Calculations on the zirconium molybdenum silicide ZrMoSi2 (#25) (lattice fixed to that of TiMoSi2) with PBE yield a D(E) averaged from about 0.2 eV below to about 0.2 eV above E_F of 0.417 states/eV per atom and a ⟨v_F⟩ of 5.866 10⁵ m/s.
Calculations on ScGe2InTe5 (#156) with rev-vdW-DF2 yield a ΔH_f of -0.44 eV per atom.
With PET-MAD-S 1.6+D3(BJ) (machine-learned potential), we obtain for TiSiC2 (#160) an elastic stiffness c44 of 66.10 GPa and a Poisson's ratio (Hill) of 0.272.
Calculations on Ga3AlSe6 (R3) with PBEsol yield a ρ of 5.596 g/cc, a ⟨d_NN⟩ of 2.522 Å, a lattice parameter a of 6.463 Å, a cell length c of 17.47 Å and an average distance from the Se site to its 4 nearest neighbors of 2.588 Å.